r2SCAN predicts that tetragonal Au3ErLi2 (P4/mmm) (remark: not the ground state) has a spin polarization near EF of -68.84 % and a max. atomic spin moment ms of 2.526 μ_B.